Calculations on Mo1 Si2 Ti1 (Imm2, #44) with DFT (PBEsol) yield a volume of 14.4 Å³/atom. With DFT (PBEsol), we obtain for Ga1 In3 Se4 (I-42m, #121) a volume of 25.5 Å³/atom. With DFT (PBE), we obtain for Ag2 Li1 (P-3m1, #164) a volume of 17.0 Å³/atom. Calculations on MnFeCo6Pt2Ni6 (I-42m) with DFT (PBEsol) yield a volume of 11.2 Å³/atom. Calculations on C1 Si10 Sn1 (Cm, #8) with r2SCAN meta-GGA yield a volume of 19.3 Å³/atom. Calculations on Al3 As2 In1 P2 (Fmm2, #42) with GFN1-xTB (tight binding) yield a volume of 22.5 Å³/atom. With DFT (PBEsol), we obtain for Ba2AlTaO6 (Fm-3m) a volume of 12.6 Å³/atom. Calculations on Cd1 K4 P2 (R-3m, #166) with PET-OMat-S (machine-learned potential) yield a volume of 36.8 Å³/atom. Calculations on CuPt-ordered GaAlAs2 with PET-OMAD-S+D3(BJ) (machine-learned potential) yield a volume of 22.1 Å³/atom. Calculations on Al1 Ga1 In2 S2 Te2 (C2, #5) with DFT (PBE) yield a volume of 30.0 Å³/atom. Calculations on Cu2 Hf1 In2 O8 Sn1 (Imm2, #44) with r2SCAN meta-GGA yield a volume of 12.8 Å³/atom. Calculations on B8 Fe1 Mn1 (P2/m, #10) with SevenNet-0 (machine-learned potential) yield a volume of 7.2 Å³/atom.